DFT results

Calculations on Cr2GeVTe6 in R3 with r2SCAN+rVV10 yield a maximum ρλ over the transport axes of 72.9 ×10⁻¹⁶ Ω m² and a charge-current spin polarization P$_{j}$ of -22 %.
Calculations on Nb2VFe3 in R-3m with r2SCAN meta-GGA yield a maximum ρλ over the transport axes of 32.7 ×10⁻¹⁶ Ω m².
Calculations on intermetallic Ba$_{2}$RhZn in #160 with r2SCAN+rVV10 yield a maximum ρλ over the transport axes of 28.0 ×10⁻¹⁶ Ω m² and a charge-current spin polarization P$_{j}$ of -4 %.
Calculations on intermetallic Ta$_{4}$WMo$_{3}$ in #47 with r2SCAN meta-GGA yield a maximum ρλ over the transport axes of 8.29 ×10⁻¹⁶ Ω m².
With r2SCAN meta-GGA, we obtain for intermetallic Y$_{2}$RhSn in #123 a maximum ρλ over the transport axes of 20.1 ×10⁻¹⁶ Ω m².
With r2SCAN meta-GGA, we obtain for intermetallic PdCu$_{6}$Zn$_{2}$ in #12 a maximum ρλ over the transport axes of 11.5 ×10⁻¹⁶ Ω m².
With r2SCAN meta-GGA, we obtain for Mg6PdAg2 in P-3m1 a maximum ρλ over the transport axes of 11.8 ×10⁻¹⁶ Ω m².
With r2SCAN meta-GGA, we obtain for Y2Co3Ga9 in Cmcm a maximum ρλ over the transport axes of 41.2 ×10⁻¹⁶ Ω m².
With r2SCAN meta-GGA, we obtain for the scandium ruthenium arsenide Sc$_{6}$RuAs$_{2}$ in #189 a maximum ρλ over the transport axes of 50.5 ×10⁻¹⁶ Ω m² and a charge-current spin polarization P$_{j}$ of 40 %.
With r2SCAN meta-GGA, we obtain for LaPd2Au3 in P6/mmm a maximum ρλ over the transport axes of 29.9 ×10⁻¹⁶ Ω m².
With r2SCAN+rVV10, we obtain for the barium lanthanum nickel antimonide BaLaNi$_{2}$Sb$_{2}$ in #164 a maximum ρλ over the transport axes of 790 ×10⁻¹⁶ Ω m².
With r2SCAN meta-GGA, we obtain for intermetallic LaSc$_{3}$Ag$_{2}$ in #123 a maximum ρλ over the transport axes of 48.9 ×10⁻¹⁶ Ω m².
Calculations on intermetallic Ti$_{3}$Ir$_{2}$Zn in #164 with r2SCAN meta-GGA yield a maximum ρλ over the transport axes of 15.8 ×10⁻¹⁶ Ω m².
With r2SCAN meta-GGA, we obtain for the calcium platinum germanide Ca$_{10}$Pt$_{7}$Ge$_{3}$ in #193 a maximum ρλ over the transport axes of 125 ×10⁻¹⁶ Ω m².
With r2SCAN meta-GGA, we obtain for intermetallic Hf$_{2}$VAl$_{3}$ in #166 a maximum ρλ over the transport axes of 78.6 ×10⁻¹⁶ Ω m².
With r2SCAN meta-GGA, we obtain for Sc8CS3 in R-3m a maximum ρλ over the transport axes of 43.2 ×10⁻¹⁶ Ω m².
Calculations on intermetallic Mg$_{2}$NiAu$_{4}$ in #139 with r2SCAN meta-GGA yield a maximum ρλ over the transport axes of 20.6 ×10⁻¹⁶ Ω m².
Calculations on Y2ZnAl2 in Immm with r2SCAN meta-GGA yield a maximum ρλ over the transport axes of 36.4 ×10⁻¹⁶ Ω m² and a charge-current spin polarization P$_{j}$ of 3 %.
With r2SCAN meta-GGA, we obtain for MgHfRh₂ in P4/mmm a maximum ρλ over the transport axes of 39.1 ×10⁻¹⁶ Ω m².
Calculations on intermetallic Cu$_{2}$AuGa in #59 with r2SCAN meta-GGA yield a maximum ρλ over the transport axes of 10.5 ×10⁻¹⁶ Ω m².
With r2SCAN meta-GGA, we obtain for La3FeC4 in C2/m a maximum ρλ over the transport axes of 60.8 ×10⁻¹⁶ Ω m².
With r2SCAN meta-GGA, we obtain for intermetallic Hf$_{5}$Cu$_{3}$ in #123 a maximum ρλ over the transport axes of 31.8 ×10⁻¹⁶ Ω m² and a charge-current spin polarization P$_{j}$ of -10 %.
Calculations on intermetallic Ca$_{2}$InGa$_{2}$ in #12 with r2SCAN meta-GGA yield a maximum ρλ over the transport axes of 47.1 ×10⁻¹⁶ Ω m².
With r2SCAN meta-GGA, we obtain for intermetallic Ni$_{5}$Pt$_{2}$Zn$_{2}$ in #2 a maximum ρλ over the transport axes of 13.2 ×10⁻¹⁶ Ω m² and a charge-current spin polarization P$_{j}$ of 67 %.
Calculations on intermetallic Ta$_{5}$Ru$_{6}$Al in #71 with r2SCAN meta-GGA yield a maximum ρλ over the transport axes of 23.7 ×10⁻¹⁶ Ω m².
With r2SCAN meta-GGA, we obtain for the yttrium germanide Y$_{2}$Ge$_{5}$ in #59 a maximum ρλ over the transport axes of 106 ×10⁻¹⁶ Ω m².
Calculations on Hf2Te3 in P21/m with r2SCAN+rVV10 yield a maximum ρλ over the transport axes of 273 ×10⁻¹⁶ Ω m².
Calculations on Sc$_{2}$La$_{2}$As$_{2}$O in #139 with r2SCAN meta-GGA yield a maximum ρλ over the transport axes of 34.3 ×10⁻¹⁶ Ω m².
Calculations on Ni2AuZn3 in P4/mmm with r2SCAN meta-GGA yield a maximum ρλ over the transport axes of 10.6 ×10⁻¹⁶ Ω m².
With r2SCAN meta-GGA, we obtain for the sodium ytterbium tantalum oxide Na$_{3}$YbTa$_{4}$O$_{12}$ in #6 a maximum ρλ over the transport axes of 30.9 ×10⁻¹⁶ Ω m².
Calculations on the scandium tungsten tin carbide Sc$_{4}$W$_{2}$Sn$_{3}$C$_{3}$ in #15 with r2SCAN meta-GGA yield a maximum ρλ over the transport axes of 58.7 ×10⁻¹⁶ Ω m².
Calculations on intermetallic Rh$_{3}$Pt$_{5}$ in #65 with r2SCAN meta-GGA yield a maximum ρλ over the transport axes of 5.21 ×10⁻¹⁶ Ω m² and a charge-current spin polarization P$_{j}$ of 5 %.